formula  case  functional  remark  zero-field OOP polarization of the mid-film geometry (layered-hexagonal ref.) [μC/cm²]  electric flux density at the center of the film [μC/cm²]  out-of-plane strain ε33 at the film's midplane (reference: bulk at the same in-plane lattice) [%]  bulk value of the average out-of-plane cation–anion polar shift [Å]
Pd(111)/Al₀.₆₇Sc₀.₃₃N(0001)/Pt(111) capacitor, listed top to bottom, with wurtzite Al₀.₆₇Sc₀.₃₃N, short-circuited  8 cation planes thick, ordered alloy with zigzag chains of the rarer cation, fcc Pt and fcc Pd strained to fit the film, abrupt single-domain model, polarized away from the top interface  r²SCAN+rVV10  not checked against measurements  106.6  106.9  0.0  0.50